First-principles data

free-standing single-layer graphene, one impact of a neutral 50 eV Ar atom, angle to normal: 75°, impact parameters: 1.77 Å and 1.39 Å (two top-layer C atoms), slab temperature: 0 K, time: at max. force on projectile by r²SCAN molecular dynamics (remark: one trajectory, not a mean) → F_net on the projectile 8.4 eV/Å, projectile–C nearest-neighbor distance 2.07 Å, projectile depth d below the host's uppermost atom (d < 0 above it) -1.94 Å, projectile KE 45.33 eV
Mo(110)-(2×1)-O, 0.5 ML O in threefold hollow sites, one impact of a neutral 25 eV Kr atom, incident along the normal, on a line that passes 0.97 Å from Mo 0.1 Å below the top and 1.70 Å from Mo at the top, slab at 0 K, at the moment of the greatest force on the projectile by r²SCAN molecular dynamics (remark: one trajectory, not a mean) → F_net on the projectile 36.5 eV/Å, projectile–Mo nearest-neighbor distance 1.80 Å, projectile depth d below the host's uppermost atom (d < 0 above it) -1.29 Å, projectile KE 10.11 eV
(100) face of TiN with no adsorbed species, one impact of a neutral 50 eV Ar atom, incident along the normal, aimed at a point 0.1 Å from the highest Ti atom, on a line that passes 0.10 Å from Ti 0.2 Å below the top and 0.10 Å from N 2.2 Å below the top, slab at 0 K, at the moment of the greatest force on the projectile by r²SCAN molecular dynamics (remark: one trajectory, not a mean) → F_net on the projectile 100.7 eV/Å, projectile–Ti nearest-neighbor distance 1.33 Å, projectile depth d below the host's uppermost atom (d < 0 above it) -1.01 Å, projectile KE 9.57 eV
adsorbate-free amorphous InGaZnO4, one impact of a neutral 25 eV Ar atom, 0° incidence, aimed 0.1 Å from the midpoint of the widest opening between the uppermost atoms, line of flight 1.13 Å from an O atom lying 1.8 Å beneath the top and 1.83 Å from a Zn atom lying 2.4 Å beneath the top, T_slab = 0 K, at the force maximum on the projectile by r²SCAN molecular dynamics (remark: one trajectory, not a mean; a learned potential made the glass) → F_net on the projectile 19.0 eV/Å, projectile–In nearest-neighbor distance 1.89 Å, projectile depth d below the host's uppermost atom (d < 0 above it) 3.08 Å
(100)-oriented Si slab with a 2×1 reconstruction and every dimer atom singly terminated by Cl, one impact of a neutral 5 eV Cl atom, normal-incidence trajectory, lateral offset 1.91 Å from Si (1.2 Å below top) and 0.14 Å from Si (2.5 Å below top), T = 0 K, evaluated when the force on the projectile is greatest by r²SCAN molecular dynamics (remark: one trajectory, not a mean) → F_net on the projectile 6.6 eV/Å, projectile–Si nearest-neighbor distance 2.09 Å, projectile depth d below the host's uppermost atom (d < 0 above it) 0.44 Å, projectile KE 1.62 eV
α-quartz SiO2(0001) with 9.7 geminal silanols per nm² plus 2.8 HCl per nm², one impact of a neutral 25 eV Ar atom, incident along the normal, on a line that passes 1.88 Å from Cl 2.1 Å above the top and 0.48 Å from H 0.6 Å above the top, slab at 0 K, at the moment of the greatest force on the projectile by r²SCAN molecular dynamics (remark: one trajectory, not a mean) → F_net on the projectile 19.3 eV/Å, projectile–O nearest-neighbor distance 1.74 Å, projectile depth d below the host's uppermost atom (d < 0 above it) -1.31 Å
fluorinated (-111) surface of monoclinic HfO2 with 18.3 fluorine atoms per square nanometer, one impact of a neutral 25 eV F atom, 0° incidence (along the normal), aimed 0.1 Å from the top Hf atom, passing an F 1.8 Å above the top at 0.54 Å and an Hf at the top at 0.10 Å, slab temperature 0 K, at the time the force on the projectile peaks by r²SCAN molecular dynamics (remark: one trajectory, not a mean) → F_net on the projectile 35.4 eV/Å, projectile–F nearest-neighbor distance 1.11 Å, projectile depth d below the host's uppermost atom (d < 0 above it) -2.50 Å, projectile KE 10.38 eV